{"formula": "Zn₃NiZr₂", "sg": "P6₃/mmc", "case": "Ta(Zr), substitution level 1/12", "xc": "r²SCAN", "ΔE_sub [eV]": 0.91}
{"formula": "In₂Ba₂O₅", "sg": "C2/c", "case": "Zn(In), substitution level 1/8", "xc": "WC", "remark": "doubtful: it includes the strain energy of another functional's geometry", "ΔE_sub [eV]": 1.55}
{"formula": "Cu₆ZrHf", "sg": "Pmm2", "case": "Fe(Cu) (site 3 of 4), substitution level 1/24", "xc": "optB88-vdW", "remark": "doubtful: it includes the strain energy of another functional's geometry", "ΔE_sub [eV]": 0.46}
{"formula": "Al₂Mo₃W₃", "sg": "R32", "case": "Ge(Al), substitution level 1/8", "xc": "r²SCAN", "ΔE_sub [eV]": 0.50}
{"formula": "ZrPdAs", "sg": "P63/mmc", "case": "Ti substituting for Zr (site 1 of 2), 1 in 16", "xc": "GGA-PBEsol", "ΔE_sub [eV]": 1.06}
{"formula": "Rh₃Ca₄H₁₂", "sg": "Im3̄m", "case": "F(H) (1-fold site), substitution level 1/24", "xc": "SevenNet-0 (machine-learned potential)", "ΔE_sub [eV]": -3.15}
{"formula": "NbTa₂CrC₄", "sg": "R3m", "case": "Zr(Nb), substitution level 1/4", "xc": "HSE", "remark": "doubtful: it includes the strain energy of another functional's geometry", "ΔE_sub [eV]": -0.69}
{"formula": "AlB2-type TiB₂", "case": "Sn(Ti), substitution level 1/8", "xc": "BLYP", "remark": "doubtful: it includes the strain energy of another functional's geometry", "ΔE_sub [eV]": 8.12}